We ran r2SCAN on wurtzite lanthanum nitride in P6_3mc and found that its calculated density is 5.79 g/cc and its cohesive energy is 5.86 eV atom⁻¹. When LaN (Fm-3m) is measured, the density is 6.73 g/cm³ and the cohesive energy is 1205 kJ/mol, or 6.244 eV per atom (heats of formation). We ran r2SCAN+rVV10 on K2NiF4-type Rb2MgF4 in I4/mmm and found that its calculated density is 4.06 g/cc, its energy relative to competing phases is -8 meV atom⁻¹ and its cohesive energy is 4.42 eV atom⁻¹. When ZnIn2Se4 in I-4 is calculated with r2SCAN, the calculated density is 5.27 g/cc, the energy relative to competing phases is -20 meV atom⁻¹ and the cohesive energy is 3.10 eV atom⁻¹. As measured, ZnIn2Se4 (I-4) has a density of 5.44 g/cm³ (defect chalcopyrite). When A15 triniobium aluminide is calculated with r2SCAN, the calculated density is 7.30 g/cc, the energy relative to competing phases is 37 meV atom⁻¹ and the density of states at the Fermi energy is 1.66 per eV per atom. Experimentally, Nb3Al (Pm-3n) has a density of 7.3 g/cm³ (A15).